Zr6MnGa2 [P-62m] | r²SCAN | ρλ figure of merit along the worst transport axis 38.6 ×10⁻¹⁶ Ω m²
La2Ir4As3P [P-4m2] | r²SCAN | ρλ figure of merit along the worst transport axis 39.4 ×10⁻¹⁶ Ω m²